Computed values

We ran r2SCAN on CuGaW2O8 [C2/c] and found that its first-neighbor distance r(W–O) is 1.80 Å, its first-neighbor distance r(Ga–O) is 1.94 Å and its first-neighbor distance r(Cu–O) is 2.08 Å.